At the r2SCAN + SOC level, holes in monoclinic CsLiF2 (C2/c, monoclinic) (remark: The holes are so heavy that they may hop rather than move in bands, which the calculation assumes) shows a Seebeck coefficient at 600 K and a carrier concentration of 1e+18 cm⁻³ of 889 μV/K, a Seebeck coefficient at 600 K and a carrier concentration of 1e+19 cm⁻³ of 690 μV/K, a Seebeck coefficient at 600 K and a carrier concentration of 1e+20 cm⁻³ of 492 μV/K and a Seebeck coefficient at 600 K and a carrier concentration of 1e+21 cm⁻³ of 295 μV/K. According to r2SCAN + SOC, holes in cubic Hf3N4 (I-43d) has a Seebeck coefficient at 600 K and a carrier concentration of 1e+18 cm⁻³ of 611 μV/K, a Seebeck coefficient at 600 K and a carrier concentration of 1e+19 cm⁻³ of 414 μV/K, a Seebeck coefficient at 600 K and a carrier concentration of 1e+20 cm⁻³ of 225 μV/K and a Seebeck coefficient at 600 K and a carrier concentration of 1e+21 cm⁻³ of 93 μV/K. At the HSE06 + SOC level, electrons in Zn(N3)2 (P21/c) (remark: The electrons are so heavy that they may hop rather than move in bands, which the calculation assumes) shows a Seebeck coefficient at 600 K and a carrier concentration of 1e+18 cm⁻³ of -756 μV/K, a Seebeck coefficient at 600 K and a carrier concentration of 1e+19 cm⁻³ of -558 μV/K, a Seebeck coefficient at 600 K and a carrier concentration of 1e+20 cm⁻³ of -359 μV/K and a Seebeck coefficient at 600 K and a carrier concentration of 1e+21 cm⁻³ of -154 μV/K. According to r2SCAN + SOC, electrons in Ag2InGaSe4 (I-4) (remark: The undoped crystal's own electrons and holes change the coefficient by 10 μV/K or more up to 10¹⁸ per cm³ at 900 K, and the second set's often at heavier doping and lower temperature too. Those values hang on the gap, and on giving electrons and holes the same relaxation time. r2SCAN usually makes a gap too narrow. HSE06 gives these bands a gap of 1.15 eV) has a Seebeck coefficient at 600 K and a carrier concentration of 1e+18 cm⁻³ of -282 μV/K and a Seebeck coefficient at 600 K and a carrier concentration of 1e+19 cm⁻³ of -120 μV/K.